First-principles data

| Compound | Symmetry | Case | Method | Remark | Result |
|---|---|---|---|---|---|
| 4H-SiC | P63mc | Cu on Si's site, 4H polytype, charge -1, spin 1, on the hexagonal site of Si, about C3v symmetry | r2SCAN on HSE06 geometries | not fully relaxed | N↑ − N↓ summed over all C atoms 1.30 electrons; N↑ − N↓ summed over all Cu atoms 0.58 electrons; N↑ − N↓ summed over all Si atoms 0.12 electrons |
| monoclinic HfO2 | P2_1/c | C replacing O, charge -1, spin 1/2, on the O site with 4 Hf at a mean 2.20 Å, about C1 symmetry | r2SCAN on HSE06 geometries | this charge is never the stable one | N↑ − N↓ summed over all C atoms 0.68 electrons; N↑ − N↓ summed over all Hf atoms 0.12 electrons; N↑ − N↓ summed over all O atoms 0.20 electrons |
| diamond cubic Si | Fd-3m | C on Si's site next to interstitial F, charge 0, spin 1/2, about Cs symmetry | DFT-HSE06 | this charge is never the stable one; probably depends on the cell's size | N↑ − N↓ summed over all C atoms 0.03 electrons; N↑ − N↓ summed over all F atoms 0.02 electrons; N↑ − N↓ summed over all Si atoms 0.95 electrons |
| α-quartz SiO2 | - | C–H complex (C_Si–H_i), charge 0, spin 1/2, about C1 symmetry | r2SCAN on HSE06 geometries | this charge is never the stable one | N↑ − N↓ summed over all C atoms 0.68 electrons; N↑ − N↓ summed over all H atoms 0.01 electrons; N↑ − N↓ summed over all O atoms 0.29 electrons; N↑ − N↓ summed over all Si atoms 0.02 electrons |
| monoclinic ZrO2 | P21/c | C on O's site next to a vacancy of O, charge -1, spin 1/2, on the O site with 4 Zr at a mean 2.21 Å and the O site with 3 Zr at a mean 2.09 Å, about C1 symmetry | r2SCAN on HSE06 geometries | - | N↑ − N↓ summed over all C atoms 0.05 electrons; N↑ − N↓ summed over all O atoms 0.25 electrons; N↑ − N↓ summed over all Zr atoms 0.70 electrons |
| C | Fd-3m | O on C's site next to a vacancy of C, charge 0, spin 1, about C3v symmetry | r2SCAN on HSE06 geometries | - | N↑ − N↓ summed over all C atoms 1.99 electrons; N↑ − N↓ summed over all O atoms 0.01 electrons |
| zinc-blende SiGe | F-43m | C on Si's site next to a vacancy of Si, an ordered alloy, charge +1, spin 1/2, about Cs symmetry | PBEsol on HSE06 geometries | sensitive to the k-mesh | N↑ − N↓ summed over all C atoms 0.05 electrons; N↑ − N↓ summed over all Ge atoms 0.62 electrons; N↑ − N↓ summed over all Si atoms 0.33 electrons |
| beta-Si3N4 | - | C–C complex (C_N–C_Si), charge 0, spin 1/2, on the N site with 3 Si at a mean 1.73 Å, about Cs symmetry | PBEsol on HSE06 geometries | - | N↑ − N↓ summed over all C atoms 0.68 electrons; N↑ − N↓ summed over all N atoms 0.27 electrons; N↑ − N↓ summed over all Si atoms 0.06 electrons |